Calculated properties

Within PBEsol on HSE06 geometries, Ga_Al–V_O in θ-aluminium oxide in C2/m, No. 12 (charge +1, spin 1/2, on the Al site with 4 O at a mean 1.77 Å and the O site with 3 Al at a mean 1.83 Å, about Cs symmetry, nucleus: O with 1 Ga at 1.87 Å and 3 Al at 1.92 to 1.97 Å, 1.87 Å from the atom with the most spin) (remark: this charge is never the stable one) is found to have a ¹⁷O A_iso of -19.2 MHz, an anisotropic part b of the ¹⁷O hyperfine interaction (A∥ = a_iso + 2b) of -6.51 MHz, a ¹⁷O NQCC of -2.87 MHz and a spin density integrated over the atom's Voronoi cell of 0.038 electrons. Within HSE06, the point defect Sr_Hf in baddeleyite-type hafnium dioxide (charge -1, spin 1/2, about C1 symmetry, nucleus: O with 2 Hf at 2.02 to 2.09 Å, 1 O at 2.09 Å and 1 Sr at 2.38 Å, with the most spin) (remark: this charge is never the stable one) is found to have a ¹⁷O A_iso of -53.6 MHz, an anisotropic part b of the ¹⁷O hyperfine interaction (A∥ = a_iso + 2b) of -91.4 MHz, a ¹⁷O NQCC of -9.25 MHz, a quadrupolar asymmetry parameter ηQ of 0.29, a spin density integrated over the atom's Voronoi cell of 0.561 electrons and an integrated s spin density inside the atomic PAW sphere of 0.010 electrons.